| Compound | Space group | System | Method | Result |
|---|---|---|---|---|
| W6Fe7 | R-3m | (10-11) surface, ending in half a plane of W over 2 Fe and, on the other side, ending in half a plane of W over W and Fe | r2SCAN | mean surface energy γ 3.18 J/m2; azimuthally averaged mean surface stress (tensile > 0) 2.0 N/m |
| SrAg2GeSi | I4mm | (112) surface, ending in Ge over SrAg2 and, on the other side, ending in Si over SrAg2 | r2SCAN | mean surface energy γ 0.84 J/m2; azimuthally averaged mean surface stress (tensile > 0) 0.3 N/m |
| Cu$_3$In$_2$GaSe$_6$(001) surface | C2, monoclinic | Se-terminated, with CuIn beneath and, on the other side, CuInSe-terminated, with Se beneath | r2SCAN | mean surface energy γ 0.41 J/m2; azimuthally averaged mean surface stress (tensile > 0) 0.4 N/m |
| La$_3$WO$_7$(12-1) surface | P2$_1$/m, monoclinic | O-terminated, with O and O beneath | r2SCAN+U | mean surface energy γ 0.85 J/m2; azimuthally averaged mean surface stress (tensile > 0) 0.8 N/m |
| GdAuSn | P63mc | (10-12) surface, ending in half a plane of Au over Sn | r2SCAN | mean surface energy γ 1.10 J/m2; azimuthally averaged mean surface stress (tensile > 0) 0.8 N/m |
| Sc3Cu4Si4 | Immm | (001) surface, ending in Sc over 2 Cu and, on the other side, ending in ScSi2 over Sc | r2SCAN | mean surface energy γ 1.83 J/m2; azimuthally averaged mean surface stress (tensile > 0) 1.6 N/m |
| SrPd$_3$O$_4$(111) surface | Pm-3n, cubic | Sr-terminated, with Pd$_3$O$_4$ beneath and, on the other side, Pd$_3$O$_4$-terminated, with Sr beneath | r2SCAN | mean surface energy γ 1.49 J/m2; azimuthally averaged mean surface stress (tensile > 0) 0.9 N/m |
| TiTaO$_4$(310) surface | I4$_1$md, tetragonal | terminated by 2 O, with TiTa beneath and, on the other side, terminated by 2 O, with 2 O, TiTa and 2 O beneath | r2SCAN+U | mean surface energy γ 1.29 J/m2; filled surface-state position with respect to the VB maximum 0.80 eV; azimuthally averaged mean surface stress (tensile > 0) 1.2 N/m |
| Gd$_3$ScO(110) surface | Pm-3m, cubic | GdScO-terminated, with 2 Gd beneath and, on the other side, terminated by 2 Gd, with GdScO beneath | r2SCAN | mean surface energy γ 1.24 J/m2; azimuthally averaged mean surface stress (tensile > 0) 0.5 N/m |
| RbCrI$_3$(001) surface | C2/c, monoclinic | I-terminated, with Cr beneath and, on the other side, Rb-terminated, with 2 I beneath | r2SCAN+U+rVV10 | mean surface energy γ 0.28 J/m2; energy separation of unfilled surface states below the conduction-band bottom 0.20 eV; azimuthally averaged mean surface stress (tensile > 0) 0.1 N/m |
| ScInSe$_2$(0001) surface | R3m, rhombohedral | terminated by a half layer of In, with Se beneath | r2SCAN+rVV10 | mean surface energy γ 0.24 J/m2; azimuthally averaged mean surface stress (tensile > 0) 0.2 N/m |
| ScPd$_5$S(100) surface | P4/mmm, tetragonal | ScPd$_2$-terminated, with Pd$_3$S beneath and, on the other side, Pd$_3$S-terminated, with ScPd$_2$ beneath | r2SCAN | mean surface energy γ 1.41 J/m2; azimuthally averaged mean surface stress (tensile > 0) 1.4 N/m |